Calculated properties

crystal	system	functional	remark	initial-state Al 2p binding-energy shift from the perfect crystal (one atom 4.5 Å from the defect's centre) [eV]	initial-state Al 2p binding-energy shift from the perfect crystal (mean over 2 atoms 4.6 Å from the defect's centre) [eV]
alpha-Al2O3	C_Al-C_Al associate, charge state +2	r2SCAN	such values missed their lab check, which had only other elements	0.78	0.90